DFT results

6-atom Sn cluster on bare C54-TiSi2(001), lowest form found, unreacted with the surface by PBEsol (remark: the same calculation in r2SCAN+rVV10 missed its lab check; the program warned about an electronic state; the thin slab distorts; the surface is metastable, as it has a lower form) -> binding energy per atom against free atoms (positive if bound) 4.16 eV
Nb_2 on clean InP(110), lowest form found, including any reaction with the surface by HSE06+D3(BJ)//r²SCAN+rVV10 (remark: the same calculation in r2SCAN+rVV10 missed its lab check; an atom lies within the surface; the lowest form lies wholly beneath the top layer; it reacts with the surface, and a lower structure may well be missing) -> binding energy per atom against free atoms (positive if bound) 6.03 eV
Nb_2/Gr, lowest form found, unreacted with the surface by PBEsol (remark: the same calculation in r2SCAN+rVV10 missed its lab check; the program warned about an electronic state) -> binding energy per atom against free atoms (positive if bound) 3.48 eV
Sb_3 on TiN(111):F, with F in all sites of the next N layer, lowest form found, unreacted with the surface by r²SCAN+rVV10 (remark: this method missed its lab check; an idealized termination) -> binding energy per atom against free atoms (positive if bound) 1.87 eV
Sn_4 on 2D hexagonal BN (monolayer), lowest form found, unreacted with the surface by rev-vdW-DF2 (remark: the same calculation in r2SCAN+rVV10 missed its lab check; the program warned about an electronic state) -> binding energy per atom against free atoms (positive if bound) 2.47 eV
a 3-atom Nb cluster on monolayer 1T-SnS2, lowest form found, including any reaction with the surface by rev-vdW-DF2 (remark: the same calculation in r2SCAN+rVV10 missed its lab check; it reacts with the surface, and a lower structure may well be missing; the program warned about an electronic state) -> binding energy per atom against free atoms (positive if bound) 8.08 eV
5-atom Sn cluster on a free-standing MoS2 monolayer with 1/16 of the top-layer S atoms removed, lowest form found, unreacted with the surface by PBEsol (remark: the same calculation in r2SCAN+rVV10 missed its lab check; the program warned about an electronic state) -> binding energy per atom against free atoms (positive if bound) 3.27 eV
6-atom ruthenium cluster adsorbed on the α-cristobalite SiO2(101) surface bearing 2.4 trimethylsiloxy and 2.4 OH groups per nm², lowest form found, unreacted with the surface by HSE06+D3(BJ)//r²SCAN+rVV10 (remark: the same calculation in r2SCAN+rVV10 missed its lab check; may include a change of the surface itself; an atom lies within the surface; the program warned about an electronic state) -> binding energy per atom against free atoms (positive if bound) 2.95 eV
a 4-atom Re cluster on monolayer MoTe2, lowest form found, unreacted with the surface by HSE06+D3(BJ)//r²SCAN+rVV10 (remark: the same calculation in r2SCAN+rVV10 missed its lab check; rests on an intact structure that is metastable against reacting with the surface) -> binding energy per atom against free atoms (positive if bound) 3.73 eV, energy to split into adsorbed clusters of 2 and 2 atoms 4.21 eV
6-atom Nb cluster on the bare m-HfO2(-111) surface, lowest form found, unreacted with the surface by rev-vdW-DF2 (remark: the same calculation in r2SCAN+rVV10 missed its lab check; the program warned about an electronic state) -> binding energy per atom against free atoms (positive if bound) 5.53 eV
Ni_2 on clean rutile TiO2(110), lowest form found, unreacted with the surface by HSE06+D3(BJ)//r²SCAN+rVV10 (remark: the same calculation in r2SCAN+rVV10 missed its lab check; depends on the slab's thickness) -> binding energy per atom against free atoms (positive if bound) 2.43 eV
Pd_6 on clean Si(100)-p(2×2) with buckled dimers, lowest form found, unreacted with the surface by r²SCAN+rVV10 (remark: this method missed its lab check; an atom lies within the surface; a larger cell may hold a lower, longer shape; rests on an intact structure that is metastable against reacting with the surface; the flat form isn't level) -> binding energy per atom against free atoms (positive if bound) 4.54 eV, energy to split into adsorbed clusters of 4 and 2 atoms 0.26 eV, energy to split into adsorbed clusters of 3 and 3 atoms 0.64 eV
4-atom bismuth cluster adsorbed on θ-TaN(0001) whose next N sites are all filled by NH, lowest form found, unreacted with the surface by RPBE (remark: the same calculation in r2SCAN+rVV10 missed its lab check; an idealized termination) -> binding energy per atom against free atoms (positive if bound) 1.93 eV, energy to split into adsorbed clusters of 2 and 2 atoms 2.69 eV
cluster of 4 antimony atoms on a (0001)-oriented 4H-SiC substrate passivated with one H per uppermost Si atom, lowest form found, unreacted with the surface by HSE06+D3(BJ)//r²SCAN+rVV10 (remark: the same calculation in r2SCAN+rVV10 missed its lab check) -> binding energy per atom against free atoms (positive if bound) 2.47 eV, energy to split into adsorbed clusters of 2 and 2 atoms 3.45 eV